Computed values

r²SCAN gives Al4 Au3 Ga1 Sr2(0 0 1) surface (P-4m2, No. 115) (terminated by a half layer of Sr over Au) a vacuum work function of 2.35 eV. r2SCAN with HSE06 band edges gives N_{O} in scheelite-type calcium molybdate (I41/a, No. 88) (remark: further charges may be stable) a FWHM at 300 K of the luminescence from electron capture by a centre of charge 0 of 0.65 eV.